First-principles data

When a 2D sheet of Mo2V2Se3Te5 (space group Pm) (1L) is calculated with RPBE (remark: doubtful), the work function Φ is 4.6 eV. We ran DFT-LDA on a 2D sheet of 3R-zinc indium sulfide (1L) (remark: doubtful) and found that its work function Φ is 6.8 eV. We ran DFT (PBEsol) on a (101)-oriented surface of RuNiSi4 (space group P4/mmm) (film thickness 12.7 Å) and found that its work function Φ is 5.0 eV. When a (100)-oriented surface of AgCuAu2Sn2 (space group Immm) (film thickness 4.1 Å) is calculated with PW91, the work function Φ is 4.0 eV. Experimentally, TaSi2 (P6222) has a work function of 4.71 eV (298 K). When a (0001)-oriented surface of C40 tantalum disilicide (film thickness 8.7 Å) is calculated with DFT (PBE), the work function Φ is 4.2 eV. When the (111) surface of Ni (Fm-3m) is measured, the work function is 5.24 eV (single crystal, (111) face, recommended from several methods). When the (111) surface of Ni (space group Fm-3m) (16.2 Å film) is calculated with DFT (PBE), the work function Φ is 5.0 eV. We ran r2SCAN+rVV10 on the (010) surface of RuNi3N (space group C2/m) (5.9 Å film) and found that its work function Φ is 4.9 eV. When the (11-20) surface of InGaTe2 (space group R-3m) (8.3 Å film) is calculated with DFT-LDA, the work function Φ is 4.8 eV. We ran r2SCAN meta-GGA on a sheet of ZrTiTe4 (space group P2/m) (1 layer) and found that its work function Φ is 4.9 eV. When a (100)-oriented surface of Co2GeSi (space group P21) (film thickness 13.4 Å) is calculated with DFT-LDA, the work function Φ is 4.6 eV. We ran DFT (PBEsol) on a (010)-oriented surface of WMo (space group Imma) (film thickness 8.9 Å) and found that its work function Φ is 4.8 eV. When the (100) surface of PtPdGeSi (space group Pmn21) (5.4 Å film) is calculated with DFT (PBE), the work function Φ is 4.6 eV.